r2SCAN predicts that a neutral vacant nitrogen site (VN) (next to 4 In and 2 Sc) in Sc2InN3 [P4/mmm] (48 atoms/cell) has an average outward displacement of the defect's nearest neighbors of 0.029 angstrom and a largest atomic shift in the host crystal of 0.148 angstrom.
r2SCAN gives a neutral tungsten-on-platinum antisite defect (WPt) (site 4 of 5) in WRhPt14 [P4/mmm] (32 atoms/cell) an average outward displacement of the defect's nearest neighbors of -0.032 angstrom and a largest atomic shift in the host crystal of 0.097 angstrom.
PBEsol predicts that a neutral vacant titanium site (VTi) (site 1 of 2) in Ti4CrN5 [R-3m] (40 atoms/cell) has an average outward displacement of the defect's nearest neighbors of 0.059 angstrom and a largest atomic shift in the host crystal of 0.080 angstrom.
r2SCAN gives a neutral vacant copper site (VCu) in TiCu2Al [P63/mmc] (32 atoms/cell) an average outward displacement of the defect's nearest neighbors of -0.046 angstrom and a largest atomic shift in the host crystal of 0.155 angstrom.
r2SCAN predicts that a neutral vacant scandium site (VSc) (site 2 of 4) in Sc4Al3N7 [Cm] (42 atoms/cell) has an average outward displacement of the defect's nearest neighbors of 0.069 angstrom and a largest atomic shift in the host crystal of 0.147 angstrom.
r2SCAN predicts that a neutral vacant barium site (VBa) (site 1 of 2) in Ba6IrPtAu2 [R3] (30 atoms/cell) has an average outward displacement of the defect's nearest neighbors of -0.112 angstrom and a largest atomic shift in the host crystal of 1.032 angstrom.
r2SCAN gives a neutral vacant oxygen site (VO) (site 8 of 8) in ScAlNb2O8 [Cm] (36 atoms/cell) an average outward displacement of the defect's nearest neighbors of 0.014 angstrom and a largest atomic shift in the host crystal of 0.148 angstrom.
r2SCAN predicts that a neutral magnesium-on-gallium antisite defect (MgGa) in MgGa12 [Im-3] (26 atoms/cell) has an average outward displacement of the defect's nearest neighbors of 0.001 angstrom and a largest atomic shift in the host crystal of 0.261 angstrom.
r2SCAN predicts that a neutral Al vacancy in Ag5Al4 [I4/mmm] (27-atom cell) has an average outward displacement of the defect's nearest neighbors of -0.029 angstrom and a largest atomic shift in the host crystal of 0.138 angstrom.
r2SCAN predicts that a neutral Ag vacancy (site 1 of 2) in Ag3BiSe4 [Pmn21] (32-atom cell) has an average outward displacement of the defect's nearest neighbors of -0.331 angstrom and a largest atomic shift in the host crystal of 1.030 angstrom.
r²SCAN+rVV10 gives a neutral vacant selenium site (VSe) (site 1 of 4) in W3SnS4Se4 [Pm] (24 atoms/cell) an average outward displacement of the defect's nearest neighbors of -0.049 angstrom and a largest atomic shift in the host crystal of 0.486 angstrom.
r2SCAN predicts that a neutral palladium-on-titanium antisite defect (PdTi) (site 1 of 2) in Ti2Pt3Pd3 [P63/mmc] (48 atoms/cell) has an average outward displacement of the defect's nearest neighbors of 0.031 angstrom and a largest atomic shift in the host crystal of 0.044 angstrom.
r²SCAN+D3(BJ) gives a neutral vacant hafnium site (VHf) (site 3 of 4) in ordered HfSe1.5Te0.5 [P3m1] (36 atoms/cell) an average outward displacement of the defect's nearest neighbors of 0.385 angstrom and a largest atomic shift in the host crystal of 0.902 angstrom.
r2SCAN gives a neutral magnesium-on-cobalt antisite defect (MgCo) in Mg2CoAl3 [P63/mmc] (36 atoms/cell) an average outward displacement of the defect's nearest neighbors of 0.186 angstrom and a largest atomic shift in the host crystal of 0.205 angstrom.
r2SCAN gives a neutral arsenic-on-aluminum antisite defect (AsAl) (site 2 of 2) in AlBAs2 [R3m] (72 atoms/cell) an average outward displacement of the defect's nearest neighbors of 0.145 angstrom and a largest atomic shift in the host crystal of 0.404 angstrom.
r2SCAN gives a neutral P vacancy (site 5 of 6) in In5Ga3P6As2 [Pm] (32-atom cell) an average outward displacement of the defect's nearest neighbors of -0.103 angstrom and a largest atomic shift in the host crystal of 0.548 angstrom.
r2SCAN gives a neutral vacant indium site (VIn) (next to 6 Pd) in PdIn [C2/m] (30 atoms/cell) an average outward displacement of the defect's nearest neighbors of 0.027 angstrom and a largest atomic shift in the host crystal of 0.198 angstrom.
r²SCAN+D3(BJ) predicts that a neutral Hf-on-Pt antisite in Hf2PtS6 [P-3m1] (36-atom cell) has an average outward displacement of the defect's nearest neighbors of 0.160 angstrom and a largest atomic shift in the host crystal of 0.167 angstrom.
r2SCAN gives a neutral W-on-V antisite in V2WB6 [P6/mmm] (27-atom cell) an average outward displacement of the defect's nearest neighbors of 0.031 angstrom and a largest atomic shift in the host crystal of 0.036 angstrom.
rev-vdW-DF2 predicts that a neutral tungsten-on-vanadium antisite defect (W_V) (site 2 of 2) in TaWV2S8 [P3m1] (36 atoms/cell) has an average outward displacement of the defect's nearest neighbors of 0.037 angstrom and a largest atomic shift in the host crystal of 0.042 angstrom.
r2SCAN gives a neutral N vacancy (site 2 of 4) in In3AlN4 [Pmn21] (32-atom cell) (remark: doubtful: the result may have an error that comes from the set-up or the analysis) an average outward displacement of the defect's nearest neighbors of 0.156 angstrom.
PBEsol predicts that a neutral Cu-on-U antisite in UAuCu4 [F-43m] (24-atom cell) (remark: not the ground state) has an average outward displacement of the defect's nearest neighbors of -0.052 angstrom and a largest atomic shift in the host crystal of 0.061 angstrom.
r2SCAN gives a neutral Sr vacancy (site 1 of 2) in Sr3HfAl2O9 [P-3m1] (45-atom cell) an average outward displacement of the defect's nearest neighbors of 0.076 angstrom and a largest atomic shift in the host crystal of 0.094 angstrom.
PBEsol predicts that a neutral vacant arsenic site (VAs) in InAuAs2 [C2/m] (36 atoms/cell) has an average outward displacement of the defect's nearest neighbors of -0.107 angstrom and a largest atomic shift in the host crystal of 0.894 angstrom.
r2SCAN predicts that a neutral vacant aluminum site (VAl) in GaAl2As2Sb [Imm2] (30 atoms/cell) has an average outward displacement of the defect's nearest neighbors of -0.157 angstrom and a largest atomic shift in the host crystal of 0.282 angstrom.
r²SCAN+D3(BJ) gives a neutral vacant zirconium site (VZr) (next to 6 Se) in Zr3Se2Te4 [P-3m1] (36 atoms/cell) an average outward displacement of the defect's nearest neighbors of 0.034 angstrom and a largest atomic shift in the host crystal of 0.128 angstrom.
PBEsol gives a neutral vacant iron site (VFe) (site 3 of 6) in Fe14CoGe [Cmmm] (32 atoms/cell) an average outward displacement of the defect's nearest neighbors of -0.065 angstrom and a largest atomic shift in the host crystal of 0.070 angstrom.
r2SCAN gives a neutral vacant iron site (VFe) (next to 3 Fe and 7 Ga) in ZrFe5Ga7 [Cm] (26 atoms/cell) an average outward displacement of the defect's nearest neighbors of -0.037 angstrom and a largest atomic shift in the host crystal of 0.166 angstrom.
r2SCAN predicts that a neutral nickel-on-rhodium antisite defect (NiRh) in Ba2RhNi [R3m] (28 atoms/cell) has an average outward displacement of the defect's nearest neighbors of -0.071 angstrom and a largest atomic shift in the host crystal of 0.071 angstrom.
r2SCAN predicts that a neutral Os vacancy in NbOsSb [F-43m] (24-atom cell) has an average outward displacement of the defect's nearest neighbors of -0.080 angstrom and a largest atomic shift in the host crystal of 0.089 angstrom.
r2SCAN predicts that a neutral vacant molybdenum site (VMo) in Ta3Mo2 [I4/mmm] (25 atoms/cell) has an average outward displacement of the defect's nearest neighbors of -0.037 angstrom and a largest atomic shift in the host crystal of 0.048 angstrom.
r2SCAN gives a neutral vacant lanthanum site (VLa) in LaIr3Pt2 [P6/mmm] (36 atoms/cell) an average outward displacement of the defect's nearest neighbors of -0.054 angstrom and a largest atomic shift in the host crystal of 0.192 angstrom.